r²SCAN on r²SCAN+rVV10 geometries gives Al substituting for Hf paired with an O vacancy at the 180° domain wall on (010) in polar orthorhombic (Pca2₁) HfO2 (with the tetragonal pattern kept and the polar layers in register, charge +1, defect at (0, 0, 0) and (0.25, -0.25, 0.25) of the non-polar parent's cell, 3-fold O site, one defect per 53 Å² of wall) (remark: not checked against measurements; the defect partly reverses its neighbours; the wall slides freely from some places; uncorrected for its images' field, which can attract the wall) a defect binding energy at the domain wall, where positive values favor binding of 0.401 eV.
HSE06 on r²SCAN geometries gives a Ga atom (bonded to 4 O at 1.84 to 1.97 Å) in amorphous InGaZnO4 of low density (5.53 g/cm³) (defect-free, quenched sample 5) (remark: such values missed their lab check; a learned potential made the glass) a ⁷¹Ga NMR quadrupolar coupling parameter C_Q of -24.9 MHz.